Relaxed structures from a DFT study of P at the coincidence interface of Ir(111) with two sheets of graphene

They can include metastable forms and reference structures, such as a clean host or a free molecule. Learned potentials proposed many of the starting structures, and made any amorphous part.

A periodic cell (C64Ir78P), relaxed in r2SCAN+rVV10 with the first 45 atoms held:
143
Lattice="9.4881 2.3477 0 -6.7772 7.0431 0 0 0 21.2201" pbc="T T T"
C 3.05 2.923 15.639
C 5.421 3.511 15.639
C 4.066 3.901 15.63
C 3.727 5.27 15.639
C 1.017 0.967 15.684
C 3.389 1.554 15.655
C 5.76 2.142 15.655
C 0.678 2.336 15.676
C -0.678 2.728 15.681
C 8.132 2.728 15.684
C 1.695 3.314 15.655
C -1.017 4.097 15.677
C 7.792 4.097 15.676
C -2.373 4.488 15.678
C 6.437 4.489 15.655
C 1.356 4.683 15.658
C 0 5.075 15.678
C 2.372 5.661 15.655
C -2.712 5.858 15.677
C 6.098 5.858 15.658
C -4.067 6.249 15.681
C 4.743 6.248 15.655
C -0.339 6.445 15.677
C -1.695 6.837 15.678
C 2.033 7.031 15.676
C 0.677 7.423 15.681
C -4.405 7.619 15.676
C 4.404 7.618 15.676
C 3.049 8.009 15.684
C -2.033 8.207 15.658
C 0.338 8.793 15.676
C 2.71 9.379 15.696
Ir -1.356 2.334 19.129
Ir 1.353 2.339 19.13
Ir 4.063 2.337 19.133
Ir 6.775 2.333 19.13
Ir -2.71 4.682 19.129
Ir 0 4.686 19.129
Ir 2.712 4.686 19.133
Ir 5.422 4.681 19.133
Ir -4.069 7.033 19.129
Ir -1.358 7.031 19.129
Ir 1.357 7.033 19.129
Ir 4.069 7.032 19.13
Ir 2.71 9.379 19.128
Ir -0.003 1.551 0.073
Ir 2.707 1.552 0.071
Ir 5.42 1.553 0.071
Ir -1.358 3.9 0.069
Ir 1.352 3.901 0.07
Ir 4.063 3.901 0.071
Ir 6.775 3.9 0.07
Ir -5.426 6.248 0.074
Ir -2.715 6.248 0.069
Ir -0.001 6.249 0.072
Ir 5.418 6.25 0.073
Ir 2.707 6.25 0.074
Ir 1.354 8.597 0.074
Ir 1.352 0.771 2.264
Ir -2.713 3.117 2.264
Ir -0.006 3.118 2.264
Ir 2.707 3.116 2.264
Ir 5.418 3.116 2.264
Ir 8.127 3.12 2.265
Ir -4.066 5.463 2.265
Ir -1.36 5.462 2.263
Ir 1.349 5.461 2.265
Ir 4.064 5.463 2.263
Ir -2.715 7.812 2.263
Ir -0.006 7.811 2.263
Ir 2.707 7.812 2.265
Ir -1.359 2.323 4.482
Ir 1.351 2.332 4.484
Ir 4.061 2.331 4.486
Ir 6.77 2.322 4.477
Ir -2.723 4.681 4.481
Ir 0.001 4.683 4.481
Ir 2.713 4.681 4.476
Ir 5.417 4.676 4.482
Ir -4.078 7.032 4.477
Ir -1.362 7.026 4.484
Ir 1.353 7.032 4.483
Ir 4.052 7.026 4.481
Ir 2.709 9.367 4.483
Ir -0.014 1.549 6.675
Ir 5.411 1.541 6.677
Ir 2.702 1.552 6.677
Ir -1.363 3.894 6.657
Ir 1.346 3.905 6.676
Ir 4.065 3.893 6.676
Ir 6.782 3.889 6.67
Ir -5.425 6.241 6.676
Ir -2.727 6.233 6.674
Ir -0.007 6.232 6.676
Ir 2.702 6.237 6.677
Ir 5.42 6.248 6.669
Ir 1.347 8.591 6.676
Ir 8.135 3.079 8.838
Ir -4.112 5.46 8.84
Ir 1.367 5.484 8.844
Ir 2.7 7.805 8.849
Ir 1.361 0.74 8.852
Ir -2.843 3.03 8.851
Ir 0.119 3.043 8.863
Ir 2.729 3.117 8.854
Ir 5.405 3.084 8.854
Ir 4.032 5.457 8.855
Ir -1.372 5.595 8.86
Ir -2.739 7.822 8.853
Ir 0.001 7.828 8.854
P -1.372 3.881 10.25
C 2.427 0.727 12.423
C 4.801 1.313 12.418
C 7.173 1.901 12.436
C 2.088 2.097 12.441
C 4.462 2.683 12.395
C 3.105 3.075 12.408
C 5.478 3.661 12.44
C 2.767 4.444 12.421
C -5.026 5.423 12.437
C 3.784 5.423 12.413
C -5.366 6.793 12.428
C 3.446 6.792 12.416
C 2.089 7.183 12.419
C -2.993 7.378 12.439
C -0.621 7.966 12.438
C 1.751 8.554 12.432
C 0.056 0.142 12.45
C -0.283 1.509 12.534
C 0.736 2.488 12.54
C 6.833 3.269 12.48
C 1.413 4.836 12.5
C -3.672 5.031 12.523
C 5.139 5.031 12.469
C -2.654 6.012 12.54
C 1.074 6.206 12.475
C -0.282 6.598 12.515
C -1.64 1.895 12.588
C -3.339 3.66 12.585
C 0.403 3.858 12.615
C -1.298 5.627 12.624
C -1.983 3.264 12.677
C -0.955 4.254 12.699

A periodic cell (C64Ir78P), relaxed in r2SCAN+rVV10 with the first 45 atoms held:
143
Lattice="9.4881 2.3477 0 -6.7772 7.0431 0 0 0 21.2201" pbc="T T T"
C 3.05 2.923 15.639
C 5.421 3.511 15.639
C 4.066 3.901 15.63
C 3.727 5.27 15.639
C 1.017 0.967 15.684
C 3.389 1.554 15.655
C 5.76 2.142 15.655
C 0.678 2.336 15.676
C -0.678 2.728 15.681
C 8.132 2.728 15.684
C 1.695 3.314 15.655
C -1.017 4.097 15.677
C 7.792 4.097 15.676
C -2.373 4.488 15.678
C 6.437 4.489 15.655
C 1.356 4.683 15.658
C 0 5.075 15.678
C 2.372 5.661 15.655
C -2.712 5.858 15.677
C 6.098 5.858 15.658
C -4.067 6.249 15.681
C 4.743 6.248 15.655
C -0.339 6.445 15.677
C -1.695 6.837 15.678
C 2.033 7.031 15.676
C 0.677 7.423 15.681
C -4.405 7.619 15.676
C 4.404 7.618 15.676
C 3.049 8.009 15.684
C -2.033 8.207 15.658
C 0.338 8.793 15.676
C 2.71 9.379 15.696
Ir -1.356 2.334 19.129
Ir 1.353 2.339 19.13
Ir 4.063 2.337 19.133
Ir 6.775 2.333 19.13
Ir -2.71 4.682 19.129
Ir 0 4.686 19.129
Ir 2.712 4.686 19.133
Ir 5.422 4.681 19.133
Ir -4.069 7.033 19.129
Ir -1.358 7.031 19.129
Ir 1.357 7.033 19.129
Ir 4.069 7.032 19.13
Ir 2.71 9.379 19.128
Ir -0.001 1.555 0.072
Ir 2.709 1.556 0.076
Ir 5.42 1.555 0.071
Ir -1.356 3.901 0.07
Ir 1.355 3.903 0.072
Ir 4.065 3.903 0.075
Ir 6.776 3.901 0.076
Ir 5.421 6.25 0.071
Ir -5.423 6.251 0.072
Ir -2.713 6.251 0.069
Ir 0 6.251 0.07
Ir 2.711 6.251 0.076
Ir 1.354 8.598 0.072
Ir 1.352 0.771 2.269
Ir -2.708 3.122 2.266
Ir -0.002 3.119 2.264
Ir 2.705 3.12 2.266
Ir 5.423 3.115 2.266
Ir 8.134 3.119 2.269
Ir -4.068 5.469 2.264
Ir -1.356 5.468 2.266
Ir 1.352 5.47 2.266
Ir 4.068 5.472 2.266
Ir -2.713 7.812 2.266
Ir 0 7.815 2.264
Ir 2.709 7.819 2.268
Ir -1.36 2.34 4.488
Ir 1.355 2.336 4.489
Ir 4.082 2.342 4.468
Ir 6.776 2.336 4.488
Ir -2.712 4.684 4.487
Ir -0.001 4.684 4.488
Ir 2.707 4.667 4.469
Ir 5.408 4.696 4.468
Ir -4.063 7.032 4.488
Ir -1.356 7.031 4.487
Ir 1.353 7.027 4.488
Ir 4.065 7.032 4.489
Ir 2.71 9.379 4.494
Ir -0.005 1.547 6.681
Ir 2.719 1.561 6.658
Ir 5.427 1.554 6.684
Ir -1.361 3.896 6.684
Ir 1.352 3.895 6.685
Ir 4.065 3.901 6.673
Ir 6.765 3.905 6.658
Ir 0.005 6.247 6.684
Ir 2.711 6.238 6.659
Ir -5.426 6.255 6.681
Ir -2.714 6.254 6.684
Ir 5.416 6.254 6.684
Ir 1.361 8.596 6.68
Ir -2.723 3.118 8.847
Ir 2.716 3.126 8.844
Ir 5.411 3.12 8.844
Ir 1.358 5.458 8.848
Ir 4.068 5.459 8.844
Ir -2.708 7.823 8.847
Ir 1.435 0.83 8.898
Ir -0.007 3.166 8.851
Ir 8.039 3.159 8.897
Ir -4.024 5.449 8.852
Ir -1.358 5.467 8.857
Ir 2.718 7.715 8.898
Ir -0.039 7.786 8.852
P 2.709 9.381 10.337
C 4.405 2.539 12.396
C 3.047 2.929 12.403
C -2.034 3.127 12.449
C 5.423 3.517 12.404
C 0.338 3.714 12.445
C -1.018 4.105 12.43
C 2.709 4.301 12.396
C 1.355 4.692 12.414
C -3.727 4.888 12.446
C 5.083 4.888 12.396
C 3.726 5.281 12.404
C -1.356 5.474 12.4
C -2.712 5.866 12.431
C 6.098 5.865 12.414
C -0.34 6.452 12.431
C -3.05 7.235 12.45
C -0.679 7.821 12.446
C -2.034 8.214 12.414
C 2.033 1.953 12.497
C 0.676 2.348 12.538
C 6.776 3.127 12.498
C 7.792 4.109 12.544
C 1.015 6.061 12.45
C 3.387 6.648 12.498
C 2.029 7.036 12.546
C -4.401 7.626 12.545
C 4.408 7.625 12.54
C 0.335 8.798 12.54
C -0.344 1.382 12.642
C -5.407 6.644 12.642
C 1.682 8.397 12.643
C 2.71 9.387 12.659

A periodic cell (C64Ir77P), relaxed in r2SCAN+rVV10 with the first 45 atoms held:
142
Lattice="9.4881 2.3477 0 -6.7772 7.0431 0 0 0 21.2201" pbc="T T T"
C 3.05 2.923 15.639
C 5.421 3.511 15.639
C 4.066 3.901 15.63
C 3.727 5.27 15.639
C 1.017 0.967 15.684
C 3.389 1.554 15.655
C 5.76 2.142 15.655
C 0.678 2.336 15.676
C -0.678 2.728 15.681
C 8.132 2.728 15.684
C 1.695 3.314 15.655
C -1.017 4.097 15.677
C 7.792 4.097 15.676
C -2.373 4.488 15.678
C 6.437 4.489 15.655
C 1.356 4.683 15.658
C 0 5.075 15.678
C 2.372 5.661 15.655
C -2.712 5.858 15.677
C 6.098 5.858 15.658
C -4.067 6.249 15.681
C 4.743 6.248 15.655
C -0.339 6.445 15.677
C -1.695 6.837 15.678
C 2.033 7.031 15.676
C 0.677 7.423 15.681
C -4.405 7.619 15.676
C 4.404 7.618 15.676
C 3.049 8.009 15.684
C -2.033 8.207 15.658
C 0.338 8.793 15.676
C 2.71 9.379 15.696
Ir -1.356 2.334 19.129
Ir 1.353 2.339 19.13
Ir 4.063 2.337 19.133
Ir 6.775 2.333 19.13
Ir -2.71 4.682 19.129
Ir 0 4.686 19.129
Ir 2.712 4.686 19.133
Ir 5.422 4.681 19.133
Ir -4.069 7.033 19.129
Ir -1.358 7.031 19.129
Ir 1.357 7.033 19.129
Ir 4.069 7.032 19.13
Ir 2.71 9.379 19.128
Ir -0.001 1.554 0.08
Ir 2.709 1.553 0.079
Ir 5.421 1.554 0.079
Ir -1.357 3.902 0.078
Ir 1.354 3.903 0.079
Ir 4.064 3.902 0.078
Ir 6.777 3.902 0.079
Ir -5.421 6.25 0.086
Ir -2.713 6.248 0.078
Ir 5.419 6.249 0.086
Ir 0 6.251 0.079
Ir 2.711 6.254 0.087
Ir 1.356 8.599 0.077
Ir 1.355 0.775 2.282
Ir -2.708 3.117 2.28
Ir 0 3.12 2.288
Ir 2.708 3.117 2.281
Ir 5.422 3.119 2.277
Ir 8.132 3.121 2.28
Ir -4.059 5.463 2.288
Ir -1.353 5.466 2.28
Ir 1.352 5.466 2.281
Ir 4.062 5.463 2.283
Ir -2.711 7.815 2.279
Ir 0 7.814 2.278
Ir 2.71 7.819 2.282
Ir -1.354 2.334 4.512
Ir 1.356 2.336 4.509
Ir 4.065 2.337 4.507
Ir 6.778 2.336 4.506
Ir -2.719 4.687 4.496
Ir 0.002 4.683 4.514
Ir 2.719 4.689 4.494
Ir 5.426 4.681 4.506
Ir -4.069 7.035 4.51
Ir -1.356 7.029 4.506
Ir 1.351 7.027 4.511
Ir 4.064 7.031 4.517
Ir 2.709 9.366 4.491
Ir -0.006 1.572 6.73
Ir 2.709 1.558 6.704
Ir 5.42 1.554 6.708
Ir -1.367 3.906 6.717
Ir 1.336 3.896 6.739
Ir 4.067 3.902 6.697
Ir 6.782 3.911 6.716
Ir -5.425 6.245 6.698
Ir -2.717 6.247 6.696
Ir -0.008 6.237 6.725
Ir 2.705 6.243 6.702
Ir 5.416 6.25 6.699
Ir 1.359 8.601 6.695
P 0.278 2.927 8.788
Ir 1.379 0.723 8.887
Ir -2.758 3.122 8.877
Ir 2.749 3.098 8.889
Ir 5.432 3.121 8.888
Ir 8.102 3.108 8.882
Ir -4.051 5.452 8.873
Ir -1.37 5.504 8.877
Ir 1.37 5.517 8.888
Ir 4.07 5.451 8.876
Ir -2.705 7.791 8.886
Ir 0.011 7.828 8.887
Ir 2.7 7.817 8.873
C -1.622 1.775 12.334
C 2.105 1.972 12.347
C 0.75 2.363 12.345
C 4.478 2.558 12.326
C 3.122 2.95 12.325
C -1.96 3.145 12.312
C 6.851 3.144 12.339
C -3.317 3.537 12.314
C 5.495 3.536 12.321
C 0.411 3.732 12.321
C -0.944 4.123 12.311
C 2.784 4.32 12.32
C 1.428 4.71 12.318
C -3.655 4.907 12.327
C 5.156 4.906 12.317
C -5.011 5.299 12.35
C 3.8 5.298 12.318
C -1.283 5.494 12.309
C -2.639 5.885 12.327
C 1.09 6.081 12.327
C -0.266 6.472 12.328
C 3.462 6.668 12.341
C 2.107 7.059 12.349
C -2.978 7.255 12.336
C -0.604 7.841 12.335
C -1.961 8.233 12.332
C -0.266 1.384 12.355
C -5.349 6.668 12.367
C -6.705 7.058 12.373
C -4.334 7.646 12.355
C 1.768 8.428 12.365
C 0.412 8.819 12.352

A slab (C64Ir78P), relaxed in r2SCAN+rVV10 with the first 45 atoms held:
143
Lattice="9.4881 2.3477 0 -6.7772 7.0431 0 0 0 30.78" pbc="T T F"
C 3.389 1.554 9.831
C 5.76 2.142 9.831
C 3.05 2.923 9.815
C 1.695 3.314 9.831
C 5.421 3.511 9.815
C 4.066 3.901 9.806
C 6.437 4.489 9.831
C 1.356 4.683 9.834
C 3.727 5.27 9.815
C 2.372 5.661 9.831
C 6.098 5.858 9.834
C 4.743 6.248 9.831
C -2.033 8.207 9.834
C 1.017 0.967 9.86
C 0.678 2.336 9.852
C -0.678 2.728 9.856
C 8.132 2.728 9.86
C -1.017 4.097 9.853
C 7.792 4.097 9.852
C -2.373 4.488 9.854
C 0 5.075 9.854
C -2.712 5.858 9.853
C -4.067 6.249 9.856
C -0.339 6.445 9.853
C -1.695 6.837 9.854
C 2.033 7.031 9.852
C 0.677 7.423 9.856
C -4.405 7.619 9.852
C 4.404 7.618 9.852
C 3.049 8.009 9.86
C 0.338 8.793 9.852
C 2.71 9.379 9.871
Ir -1.356 2.334 13.305
Ir 1.353 2.339 13.306
Ir 4.063 2.337 13.309
Ir 6.775 2.333 13.306
Ir -2.71 4.682 13.305
Ir 0 4.686 13.305
Ir 2.712 4.686 13.309
Ir 5.422 4.681 13.309
Ir -4.069 7.033 13.305
Ir -1.358 7.031 13.305
Ir 1.357 7.033 13.305
Ir 4.069 7.032 13.306
Ir 2.71 9.379 13.304
C -0.327 1.257 6.489
C 2.045 1.844 6.484
C 0.69 2.235 6.487
C 4.417 2.43 6.479
C 3.062 2.822 6.479
C -2.021 3.017 6.485
C 6.789 3.017 6.483
C 5.434 3.409 6.479
C 0.351 3.604 6.486
C -1.005 3.995 6.488
C 7.806 3.995 6.486
C 2.723 4.191 6.479
C 1.368 4.582 6.483
C -3.716 4.778 6.485
C 5.095 4.778 6.478
C 3.739 5.169 6.479
C -1.343 5.365 6.488
C -2.699 5.756 6.487
C 6.112 5.756 6.483
C 1.029 5.952 6.485
C -0.327 6.343 6.487
C -5.41 6.539 6.489
C 3.401 6.539 6.483
C 2.045 6.93 6.486
C -3.038 7.126 6.486
C -4.393 7.517 6.487
C 4.417 7.517 6.486
C -0.666 7.713 6.485
C -2.021 8.104 6.483
C 1.706 8.3 6.488
C 0.351 8.691 6.486
C 2.723 9.278 6.49
Ir 0.001 1.555 15.477
Ir 2.71 1.556 15.48
Ir 5.421 1.554 15.477
Ir -1.354 3.902 15.474
Ir 1.357 3.902 15.479
Ir 4.066 3.901 15.481
Ir 6.779 3.901 15.475
Ir 2.712 6.25 15.477
Ir 5.422 6.25 15.475
Ir -5.422 6.25 15.475
Ir -2.711 6.251 15.474
Ir 0.001 6.251 15.473
Ir 1.357 8.598 15.476
Ir 1.352 0.77 17.677
Ir -2.71 3.12 17.675
Ir -0.001 3.122 17.679
Ir 2.711 3.12 17.686
Ir 5.426 3.119 17.677
Ir 8.133 3.119 17.677
Ir -4.067 5.468 17.675
Ir -1.355 5.469 17.674
Ir 1.355 5.473 17.677
Ir 4.068 5.469 17.679
Ir -2.711 7.814 17.678
Ir 0.002 7.816 17.676
Ir 2.71 7.817 17.677
Ir -1.355 2.336 19.903
Ir 1.359 2.339 19.903
Ir 4.066 2.337 19.903
Ir 6.776 2.338 19.906
Ir -2.709 4.684 19.903
Ir 0.001 4.679 19.898
Ir 2.714 4.683 19.904
Ir 5.419 4.688 19.899
Ir -4.059 7.035 19.899
Ir -1.352 7.032 19.902
Ir 1.358 7.029 19.905
Ir 4.068 7.034 19.903
Ir 2.715 9.382 19.906
Ir -0.003 1.542 22.108
Ir 2.713 1.551 22.105
Ir 5.437 1.558 22.108
Ir -1.355 3.899 22.102
Ir 1.354 3.904 22.105
Ir 4.072 3.905 22.105
Ir 6.779 3.892 22.105
Ir -5.43 6.256 22.105
Ir -2.705 6.251 22.102
Ir 0.011 6.256 22.104
Ir 2.703 6.261 22.108
Ir 5.421 6.254 22.101
Ir 1.357 8.598 22.103
Ir 1.383 0.794 24.265
Ir -2.714 3.126 24.271
Ir 0.001 3.126 24.272
Ir 2.712 3.121 24.27
Ir 5.392 3.133 24.265
Ir 1.361 5.436 24.265
Ir -4.057 5.47 24.271
Ir -1.356 5.462 24.271
Ir 4.074 5.468 24.272
Ir -2.711 7.811 24.273
Ir 8.13 3.19 24.355
Ir -0.055 7.777 24.356
Ir 2.776 7.786 24.356
P 1.358 8.599 25.961

A slab (C64Ir78P), relaxed in r2SCAN+rVV10 with the first 45 atoms held:
143
Lattice="9.4881 2.3477 0 -6.7772 7.0431 0 0 0 30.78" pbc="T T F"
C 3.389 1.554 9.831
C 5.76 2.142 9.831
C 3.05 2.923 9.815
C 1.695 3.314 9.831
C 5.421 3.511 9.815
C 4.066 3.901 9.806
C 6.437 4.489 9.831
C 1.356 4.683 9.834
C 3.727 5.27 9.815
C 2.372 5.661 9.831
C 6.098 5.858 9.834
C 4.743 6.248 9.831
C -2.033 8.207 9.834
C 1.017 0.967 9.86
C 0.678 2.336 9.852
C -0.678 2.728 9.856
C 8.132 2.728 9.86
C -1.017 4.097 9.853
C 7.792 4.097 9.852
C -2.373 4.488 9.854
C 0 5.075 9.854
C -2.712 5.858 9.853
C -4.067 6.249 9.856
C -0.339 6.445 9.853
C -1.695 6.837 9.854
C 2.033 7.031 9.852
C 0.677 7.423 9.856
C -4.405 7.619 9.852
C 4.404 7.618 9.852
C 3.049 8.009 9.86
C 0.338 8.793 9.852
C 2.71 9.379 9.871
Ir -1.356 2.334 13.305
Ir 1.353 2.339 13.306
Ir 4.063 2.337 13.309
Ir 6.775 2.333 13.306
Ir -2.71 4.682 13.305
Ir 0 4.686 13.305
Ir 2.712 4.686 13.309
Ir 5.422 4.681 13.309
Ir -4.069 7.033 13.305
Ir -1.358 7.031 13.305
Ir 1.357 7.033 13.305
Ir 4.069 7.032 13.306
Ir 2.71 9.379 13.304
C -0.395 1.329 6.483
C 1.977 1.915 6.479
C 0.622 2.307 6.482
C 4.349 2.502 6.476
C 2.994 2.893 6.476
C -2.089 3.089 6.481
C 6.721 3.089 6.479
C 5.365 3.48 6.476
C 0.283 3.676 6.481
C -1.073 4.067 6.482
C 7.738 4.067 6.481
C 2.655 4.263 6.476
C 1.299 4.654 6.479
C -3.784 4.85 6.481
C 5.027 4.85 6.475
C 3.671 5.241 6.476
C -1.412 5.437 6.482
C -2.767 5.828 6.482
C 6.043 5.828 6.479
C 0.96 6.024 6.481
C -0.395 6.415 6.482
C -5.478 6.611 6.483
C 3.332 6.611 6.479
C 1.977 7.002 6.481
C -3.106 7.198 6.481
C -4.461 7.589 6.481
C 4.349 7.589 6.481
C -0.734 7.785 6.481
C -2.089 8.176 6.479
C 1.638 8.372 6.483
C 0.283 8.763 6.481
C 2.655 9.35 6.484
Ir 0 1.553 15.478
Ir 2.71 1.555 15.477
Ir 5.421 1.555 15.478
Ir -1.355 3.901 15.475
Ir 1.355 3.901 15.474
Ir 4.068 3.903 15.477
Ir 6.779 3.902 15.48
Ir -5.422 6.25 15.477
Ir -2.71 6.249 15.475
Ir 0 6.251 15.473
Ir 2.713 6.251 15.474
Ir 5.424 6.251 15.478
Ir 1.356 8.599 15.476
Ir 1.358 0.771 17.681
Ir -2.705 3.123 17.68
Ir 0.003 3.12 17.677
Ir 2.71 3.119 17.674
Ir 5.418 3.124 17.68
Ir 8.132 3.114 17.681
Ir -4.066 5.471 17.68
Ir -1.355 5.47 17.673
Ir 1.355 5.468 17.674
Ir 4.065 5.471 17.677
Ir -2.713 7.815 17.68
Ir -0.002 7.813 17.677
Ir 2.712 7.816 17.675
Ir -1.364 2.346 19.89
Ir 1.358 2.338 19.907
Ir 4.065 2.335 19.907
Ir 6.792 2.341 19.89
Ir -2.709 4.688 19.907
Ir 0.001 4.684 19.902
Ir 2.713 4.684 19.902
Ir 5.42 4.671 19.89
Ir -4.065 7.032 19.917
Ir -1.353 7.03 19.907
Ir 1.357 7.033 19.903
Ir 4.066 7.032 19.907
Ir 2.715 9.378 19.908
Ir 2.71 1.544 22.124
Ir -0.007 1.556 22.082
Ir 5.429 1.561 22.081
Ir -1.357 3.906 22.107
Ir 1.354 3.896 22.105
Ir 4.066 3.899 22.107
Ir 6.779 3.903 22.105
Ir 5.426 6.242 22.081
Ir -5.409 6.254 22.125
Ir -2.718 6.258 22.125
Ir -0.003 6.256 22.105
Ir 2.719 6.251 22.105
Ir 1.361 8.599 22.108
Ir -2.711 3.125 24.264
Ir 0 3.109 24.265
Ir 5.422 3.117 24.264
Ir 8.139 3.121 24.264
Ir 2.714 3.166 24.276
Ir -1.314 5.445 24.276
Ir 1.358 5.469 24.272
Ir 4.078 5.473 24.265
Ir -0.008 7.823 24.267
Ir 2.674 7.793 24.276
Ir 1.327 0.786 24.367
Ir -4.059 5.435 24.368
Ir -2.683 7.838 24.368
P -4.064 7.033 26.017

A slab (C64Ir78P), relaxed in r2SCAN+rVV10 with the first 45 atoms held:
143
Lattice="9.4881 2.3477 0 -6.7772 7.0431 0 0 0 30.78" pbc="T T F"
C 3.389 1.554 9.831
C 5.76 2.142 9.831
C 3.05 2.923 9.815
C 1.695 3.314 9.831
C 5.421 3.511 9.815
C 4.066 3.901 9.806
C 6.437 4.489 9.831
C 1.356 4.683 9.834
C 3.727 5.27 9.815
C 2.372 5.661 9.831
C 6.098 5.858 9.834
C 4.743 6.248 9.831
C -2.033 8.207 9.834
C 1.017 0.967 9.86
C 0.678 2.336 9.852
C -0.678 2.728 9.856
C 8.132 2.728 9.86
C -1.017 4.097 9.853
C 7.792 4.097 9.852
C -2.373 4.488 9.854
C 0 5.075 9.854
C -2.712 5.858 9.853
C -4.067 6.249 9.856
C -0.339 6.445 9.853
C -1.695 6.837 9.854
C 2.033 7.031 9.852
C 0.677 7.423 9.856
C -4.405 7.619 9.852
C 4.404 7.618 9.852
C 3.049 8.009 9.86
C 0.338 8.793 9.852
C 2.71 9.379 9.871
Ir -1.356 2.334 13.305
Ir 1.353 2.339 13.306
Ir 4.063 2.337 13.309
Ir 6.775 2.333 13.306
Ir -2.71 4.682 13.305
Ir 0 4.686 13.305
Ir 2.712 4.686 13.309
Ir 5.422 4.681 13.309
Ir -4.069 7.033 13.305
Ir -1.358 7.031 13.305
Ir 1.357 7.033 13.305
Ir 4.069 7.032 13.306
Ir 2.71 9.379 13.304
P 1.047 8.566 4.314
C 1.754 8.363 6.11
C 0.329 8.772 6.106
C 6.796 3.115 6.376
C -6.733 7.021 6.387
C 2.064 6.976 6.379
C -0.672 7.766 6.382
C -0.306 1.329 6.465
C 2.061 1.915 6.528
C 0.706 2.305 6.53
C 4.43 2.502 6.471
C 3.083 2.891 6.514
C -2.012 3.089 6.527
C 5.45 3.488 6.469
C 0.363 3.677 6.542
C -0.991 4.067 6.544
C 7.812 4.072 6.459
C 2.739 4.262 6.521
C 1.384 4.654 6.525
C -3.712 4.852 6.519
C 5.108 4.854 6.521
C 3.751 5.237 6.521
C -1.334 5.439 6.53
C -2.69 5.829 6.53
C 6.121 5.829 6.524
C 1.048 6.019 6.459
C -0.323 6.414 6.462
C -5.396 6.619 6.482
C 3.41 6.604 6.474
C -3.026 7.194 6.53
C -4.379 7.593 6.532
C 4.43 7.589 6.478
C -2.009 8.168 6.476
Ir 0 1.554 15.477
Ir 2.71 1.554 15.477
Ir 5.422 1.554 15.476
Ir -1.355 3.902 15.475
Ir 1.355 3.902 15.476
Ir 4.066 3.902 15.478
Ir 6.778 3.902 15.477
Ir -2.711 6.25 15.475
Ir -5.422 6.25 15.477
Ir 0 6.251 15.476
Ir 2.711 6.251 15.477
Ir 5.422 6.25 15.476
Ir 1.356 8.598 15.477
Ir 1.355 0.773 17.679
Ir -2.711 3.121 17.678
Ir -0.001 3.121 17.678
Ir 2.71 3.121 17.678
Ir 5.422 3.121 17.678
Ir 8.132 3.121 17.679
Ir -4.067 5.469 17.678
Ir -1.356 5.469 17.677
Ir 1.355 5.469 17.678
Ir 4.066 5.469 17.678
Ir -2.711 7.816 17.678
Ir 0 7.816 17.678
Ir 2.711 7.816 17.679
Ir -1.354 2.337 19.904
Ir 1.357 2.337 19.904
Ir 4.067 2.336 19.904
Ir 6.778 2.336 19.904
Ir -2.71 4.684 19.904
Ir 0.001 4.684 19.904
Ir 2.712 4.684 19.904
Ir 5.423 4.684 19.904
Ir -4.065 7.032 19.904
Ir -1.354 7.032 19.904
Ir 1.357 7.032 19.904
Ir 4.068 7.032 19.904
Ir 2.712 9.38 19.904
Ir 0.001 1.555 22.108
Ir 2.712 1.555 22.107
Ir 5.423 1.555 22.107
Ir -1.355 3.903 22.107
Ir 1.356 3.903 22.107
Ir 4.067 3.903 22.107
Ir 6.778 3.903 22.107
Ir -5.421 6.25 22.108
Ir -2.71 6.25 22.107
Ir 0.001 6.25 22.107
Ir 2.712 6.25 22.107
Ir 5.423 6.25 22.107
Ir 1.356 8.598 22.108
Ir 1.357 0.774 24.275
Ir -2.709 3.121 24.275
Ir 0.002 3.121 24.275
Ir 2.712 3.121 24.275
Ir 5.423 3.121 24.275
Ir 8.134 3.122 24.275
Ir -4.065 5.469 24.275
Ir -1.354 5.469 24.275
Ir 1.357 5.469 24.275
Ir 4.068 5.469 24.275
Ir -2.709 7.817 24.275
Ir 0.002 7.817 24.275
Ir 2.712 7.817 24.275
